Simulation summary

crystal  symmetry  case  functional  result
Si₂S₃  P3̄1m, trigonal  -  r2SCAN+rVV10  density 2.21 g/cm³; energy above competing phases 30 meV/atom; cohesive energy 4.42 eV/atom
(103) Cd₂GeTe₄ surface  I4̄, tetragonal  -  r2SCAN+rVV10  surface energy 0.50 J/m2
ScMnP  P6̄2m, hexagonal  -  DFT-r2SCAN  formation energy -1.10 eV/atom
Ti2GaGe  P4/mmm  -  DFT (LDA)  volume 14.7 Å³/atom
RbNaAgSbSe₄  I4̄, tetragonal  -  r2SCAN+rVV10  bulk modulus 26 GPa
Ti3ON3  I-43m  -  DFT-r2SCAN  bulk modulus 176 GPa
SrCu₂Si  Cmcm, orthorhombic  -  DFT-r2SCAN  net magnetic moment 0.00 μB/atom
hafnium silicate  I4₁/amd, tetragonal  interstitial copper atom  r2SCAN, against HSE06's band edges  defect's donor level, below the conduction-band bottom 1.63 eV; defect's acceptor level, above the valence-band top 5.62 eV; defect's deepest level, from the nearer band edge 2.08 eV